conversion of AlF* + H* to Al* + HF* over Al₃Ta(110) with Al termination by optB88-vdW//rev-vdW-DF2 (remark: the same calculation in rev-vdW-DF2 missed its lab check; a lower path, on which other bonds change too, may exist) -> E_a relative to separately adsorbed reactants 1.58 eV
reaction CH₃C(C)C(CH)CH₃* + O* → CH₃C(C)C(C)CH₃* + OH* on the Ru(0001) surface by r²SCAN+rVV10//rev-vdW-DF2 (remark: not checked against measurements) -> ΔE_r (each adsorbed species calculated separately) 0.51 eV
amorphous In-Ga-Zn oxide (In:Ga:Zn = 1:1:2), O atom (bonded to 3 In; 3.33 Å from the defect) at an O vacancy (charge +2; the missing O was bonded to 1 In, 1 Ga and 2 Zn; nearest metals Zn at 2.4 Å, In at 2.4 Å, Zn at 2.6 Å, Ga at 2.8 Å and Ga at 3.6 Å) by HSE06 on r²SCAN geometries (remark: such values missed their lab check; a learned potential made the glass; includes a lasting rearrangement of the glass) -> C_Q(¹⁷O) 3.47 MHz
adsorbed MoO₂I₂ on Si-terminated tetragonal MoSi₂(112) by r²SCAN+rVV10//rev-vdW-DF2 (remark: the same calculation in rev-vdW-DF2 missed its lab check; the surface itself rearranges; some starts fell apart, so it may be short-lived) -> binding energy to the surface (negative if bound) -3.78 eV, ΔE_f [Mo(s), HI(g), H₂O(g), H₂(g) reference] -4.19 eV
Al(CH3)Br adsorbed on Mo(110) by r²SCAN+rVV10//rev-vdW-DF2 (remark: the same calculation in rev-vdW-DF2 missed its lab check; a bond is so stretched that an adsorbate may be little more than its pieces; some starts fell apart, so it may be short-lived) -> ΔE_f [Al(s), HBr(g), CH₄(g), H₂(g) reference] -2.87 eV
CH₂N on the silicon-terminated PtSi(011) surface, Miller index referred to axes b < a < c by optB88-vdW//rev-vdW-DF2 (remark: the same calculation in rev-vdW-DF2 missed its lab check) -> formation energy (gas-phase references: CH₄, NH₃, H₂) 1.16 eV
Ni₄La₃Si₄ (space group Immm, no. 71), r2SCAN structure, axes a < b < c by HSE06 + Boltzmann transport with a constant mean free path (remark: the same calculation in r2SCAN missed its lab check) -> 1/(e·abs(mean R_H)) at 295 K 2.62 ×10²² cm⁻³, Hall mobility per nanometre of carrier mean free path (T = 295 K) 1.44 cm² V⁻¹ s⁻¹
a-In–Ga–Zn–O with cation ratio In:Ga:Zn = 10:1:1, O atom (bonded to 3 In; to 4 In without the defect; 2.26 Å from the defect) at an O vacancy (charge +2; the missing O was bonded to 3 In and 1 Zn; nearest metals Zn at 2.1 Å, In at 2.2 Å, In at 2.3 Å, In at 2.3 Å and Ga at 3.4 Å) by r2SCAN (remark: such values missed their lab check; a learned potential made the glass) -> C_Q(¹⁷O) 3.82 MHz, quadrupole asymmetry parameter η 0.65
gas-phase dissociative electron attachment e⁻ + AlMe(PH3) → Al(PH3) + CH3⁻ by B2GP-PLYP-D3(BJ)//ωB97X-D3(BJ) (remark: not checked against measurements) -> reaction threshold energy from thermochemistry at 0 K 2.84 eV
1,2,4-triazole adsorbed on hydroxylated α-Al2O3(0001), with 15.3 bridging OH per nm², coverage 0.73 per nm², intact by HSE06-D3//r²SCAN+rVV10 (remark: not checked against measurements) -> ΔE_ads (negative means binding) -0.90 eV
surface reaction CH₂CH(ads) → CH₂(ads) + CH(ads) on NiSi₂(111) by non-spin-polarized r²SCAN+rVV10//rev-vdW-DF2 (remark: the same calculation in rev-vdW-DF2 missed its lab check; these minima needn't be the lowest) -> forward reaction barrier relative to the local minimum directly before the TS 2.081 eV, reverse reaction barrier, E_b,rev, from the minimum reached by downhill relaxation from the TS to the product side 1.096 eV
H-terminated Si(100)-(2×1), one H per dimer atom, etch step (*Si)2(*SiH)SiH + MeOH(g) → (*Si)2(*SiH)Si(OCH3) + H2(g) (MeOH replacing H), 1.18 nm² cell by HSE06-D3(BJ)//r²SCAN+rVV10 (remark: not checked against measurements) -> pre-reaction adsorption energy, negative for a bound state -0.28 eV, ΔE_rxn (separated reactants → separated products) -0.64 eV, final-state energy before desorption, relative to the separated reactants -0.71 eV, E_des(product) 0.08 eV
P21/c monoclinic phase of ZrO₂ with Zn dopants at 3.12% of cation sites and charge-neutralizing O vacancies at 1.56% of sites, clamped to the polar phase's (001) plane at 0% biaxial strain, in its own lowest orientation, one quasi-random Zr31ZnO63 cell by r²SCAN+rVV10 -> V/N_cation 34.75 Å3, average in-plane stress (positive = tensile, negative = compressive) -0.8 GPa
amorphous In-Ga-Zn oxide (In:Ga:Zn = 2:3:1), O atom (bonded to 3 Ga; 3.59 Å from the defect) at interstitial H (charge +1; as a hydroxyl; nearest metals Ga at 2.6 Å, Zn at 2.6 Å, Ga at 2.6 Å, Ga at 2.9 Å and Ga at 3.3 Å) by HSE06 on r²SCAN geometries (remark: such values missed their lab check; a learned potential made the glass) -> C_Q(¹⁷O) 5.62 MHz
vacuum-separated HfO₂ (011) slab containing 8 cation layers and constructed from the monoclinic structure (space group P21/c), with 5 H2O taken up on each face per 37 Å² cell by r²SCAN+rVV10 (remark: not checked against measurements; some molecules are loosely bound and turn easily; sensitive to the arrangement of H; the k-mesh can miss a band edge) -> electron affinity from the bulk CBM, averaged over both surfaces 0.90 eV
amorphous TiO₂ with 4.1 OH/nm², reaction O-H* + HfCl4 → O-HfCl3* + HCl at a full inhibitor layer of 3-hexyne (bound by hexyne + H* → C6H11*; 2.7 per nm²), 1.46 nm² cell, gas at 10 Pa by transition-state theory on HSE06-D3(BJ)//r²SCAN+rVV10 (remark: not checked against measurements; one patch of a glass that a learned potential made; the rate leaves out the wait in a deeper state, so may be far too fast; the separated products may be too high; with estimated vibrations) -> Arrhenius activation energy for desorption of the gaseous product at 250 °C 0.54 eV, decadic logarithm of the rate constant for release of the gaseous product from the surface in s⁻¹ at 250 °C 10.6